Calculated properties

Ni3Pt2Sn4 in No. 156, (11-20) facet, 6.2 Å thick film by HSE06 hybrid DFT (remark: doubtful: it includes the strain energy of another functional's geometry) => E_surf 1.18 J m⁻²
Rb4SeTe in No. 166 by r2SCAN meta-GGA => a 5.874 angstrom, c 28.77 angstrom
Bi4Cs3Pt2Rb in No. 38 by PET-OMat-S (machine-learned potential) => volume 42.6 Å3/atom
manganese mononitride in No. 225, substitutional Se on the N site (Se_N), 1 out of 16 by DFT (PBEsol) (remark: not the ground state) => substitutional energy 3.74 eV
AlGa4InP6 in No. 25, substitutional B on the Ga site (B_Ga) (site 2 of 4), 1 out of 8 by HSE06 hybrid DFT (remark: doubtful: it includes the strain energy of another functional's geometry) => substitutional energy 1.40 eV
Nb6Si5 in No. 15 by r2SCAN+rVV10 => DOS within ~0.4 eV of EF 0.493 states/eV per atom
AgAl4Cu2 in No. 107, (100) facet, 6.9 Å thick film by WC (remark: doubtful: the cell's symmetry or starting geometry may have kept it from a lower structure) => work function Φ 3.91 eV
AuGaSe2 in No. 33, (100) facet, 10.1 Å thick film by PET-OMAD-S+D3(BJ) (machine-learned potential) => E_surf 0.48 J m⁻²